Computed values

| Formula | Symmetry | Case | Functional | Remark | Result |
|---|---|---|---|---|---|
| monoclinic tungsten trioxide | P21/c, monoclinic | Gd at the W position, site 4e at 0.03 0.03 0.28 | hybrid DFT (HSE06) | 4f levels left out | ε(+/0) − E_v 1.08 eV; donor ionization energy (+/0) 1.82 eV |
| CsPrS2 | R-3m | Mg on Pr's site | r²SCAN+rVV10 with HSE06 band edges | further charges may be stable; 4f levels left out | ε(3+/+) − E_v 0.62 eV; E_c − ε(3+/+) 2.39 eV; ε(+/-) − E_v 0.83 eV; E_c − ε(+/-) 2.18 eV |
| Nb2O2(SO4)3 | Pna21 | N on O's site, site 4a at 0.21 0.47 0.04 | hybrid DFT (HSE06) | - | ε(3+/2+) − E_v 0.07 eV; E_c − ε(3+/2+) 4.68 eV; ε(2+/+) − E_v 1.74 eV; E_c − ε(2+/+) 3.01 eV; ε(+/0) − E_v 2.02 eV; donor ionization energy (+/0) 2.73 eV |
| Zr5Ti7O24 | Pc, monoclinic | O self-interstitial | r²SCAN with HSE06 band edges | - | ε(+/0) − E_v 1.14 eV; donor ionization energy (+/0) 3.70 eV; ε(0/2-) − E_v 2.23 eV; E_c − ε(0/2-) 2.61 eV |
| YMgInS4 | Imma, orthorhombic | antisite In on the Y sublattice | r²SCAN with HSE06 band edges | - | ε(+/0) − E_v 0.09 eV; donor ionization energy (+/0) 1.63 eV |
| CsCa(N3)3·H2O | P-1, triclinic | Cl at the O position | r²SCAN with HSE06 band edges | - | ε(+/-) − E_v 2.24 eV; E_c − ε(+/-) 3.17 eV |
| Na4AgF5 | Immm, orthorhombic | vacant F site, site 4j at 0.5 0 0.11 | r²SCAN with HSE06 band edges | further charges may be stable | ε(+/0) − E_v 2.23 eV; donor ionization energy (+/0) 1.45 eV; acceptor ionization energy (0/-) 2.70 eV; E_c − ε(0/-) 0.98 eV |
| Sr2TeF2 | I4/mmm, tetragonal | vacant F site | r²SCAN with HSE06 band edges | - | ε(+/0) − E_v 1.50 eV; donor ionization energy (+/0) 1.62 eV; acceptor ionization energy (0/-) 2.92 eV; E_c − ε(0/-) 0.20 eV |